Simulation summary

PBEsol run on cluster of 5 Rh atoms on α-cristobalite SiO2(101) with 4.9 surface F per nm², most stable cluster geometry obtained, surface reaction not included (remark: the same calculation in r2SCAN+rVV10 missed its lab check; an atom lies within the surface; rests on an intact structure that is metastable against reacting with the surface) finished: energy gain per atom on clustering of isolated adatoms (positive if clustering is favourable) = 2.23 eV, dissociation energy for loss of one atom as an isolated adatom = 3.21 eV
r2SCAN+rVV10 run on otherwise H-terminated Si(110), band of the bend of SiH bonded to Ge and two Si (mixed with the bend of SiH bonded to three Si; 3 modes per cell) at the reacting site before the step SiH2Cl2(g) → SiHCl2* + H* (at two bonded surface atoms (bare Ge and bare Ge)), in-plane cell area of 1.3 nm² finished: relative weight of the specified vibration in the band = 60 %